amorphous Si3N4 with 4.3×10¹⁴ cm⁻² NH2 and 4.3×10¹⁴ cm⁻² NH, (3-aminopropyl)triethoxysilane adsorbed, supercell area of 1.16 nm² by optB88-vdW//r²SCAN+rVV10 (remark: not checked against measurements; crowded by its periodic images; one patch of a glass that a learned potential made; the slab has a lower form) → adsorption energy of the intact molecule, negative when bound -1.55 eV
a-SiO2 with an OH site density of 4.1 sites/nm², (cyclopentadienyl)tris(dimethylamido)hafnium adsorbed on a full inhibitor layer of 2,2,6,6-tetramethyl-3,5-heptanedione (enol) (bound by Hthd + OH* → C11H19O2* + H2O; 1.4 per nm²), supercell area of 1.45 nm² by HSE06-D3(BJ)//r²SCAN+rVV10 (remark: not checked against measurements; one patch of a glass that a learned potential made; the reference layer relaxed to a lower form; the slab has a lower form) → adsorption energy of the intact molecule, negative when bound -0.93 eV
a-Al2O3 with an OH site density of 7.2 sites/nm², bis(cyclopentadienyl)dihydridomolybdenum adsorbed, supercell area of 1.11 nm² by optB88-vdW//r²SCAN+rVV10 (remark: not checked against measurements; one patch of a glass that a learned potential made; the slab has a lower form) → adsorption energy of the intact molecule, negative when bound -1.26 eV
amorphous HfO2 with 6.7 OH per nm², carrying the product of O-H* + RuCp2 → O-Ru(C5H5)* + CpH, H2 adsorbed, supercell area of 1.19 nm² by optB88-vdW//r²SCAN+rVV10 (remark: not checked against measurements; one patch of a glass that a learned potential made; the reference surface relaxed to a lower form) → adsorption energy of the intact molecule, negative when bound -0.19 eV
bare Ru(0001), isopropoxodimethylaluminium adsorbed on a full inhibitor layer of acetylacetone (enol) (bound by Hacac → C5H7O2* + ½ H2; 2.5 per nm²), 1.57 nm² cell by rev-vdW-DF2//r²SCAN+rVV10 (remark: not checked against measurements) → adsorption energy of the intact molecule, negative when bound -1.22 eV
clean (100) surface of TiN, MoO2Cl2 adsorbed on a full inhibitor layer of CF3COOH (bound by CF3COOH → C2O2F3* + ½ H2; 5.6 per nm²), less one molecule per cell,, supercell area of 1.78 nm² by rev-vdW-DF2//r²SCAN+rVV10 (remark: not checked against measurements) → adsorption energy of the intact molecule, negative when bound -1.30 eV
bare W(110) surface, MoCl5 adsorbed on a full inhibitor layer of iodoethane (bound by EtI → C2H4* + I* + ½ H2; 2.7 per nm²), less one molecule per cell,, supercell area of 1.48 nm² by rev-vdW-DF2//r²SCAN+rVV10 (remark: not checked against measurements; the inhibitors move aside, over an unknown barrier; the reference layer relaxed to a lower form) → adsorption energy of the intact molecule, negative when bound -5.39 eV
Mo(110), with half a layer of O in threefold hollows (2×1), HfCl4 adsorbed, 1.12 nm² cell by r²SCAN+rVV10 (remark: not checked against measurements) → adsorption energy of the intact molecule, negative when bound -2.45 eV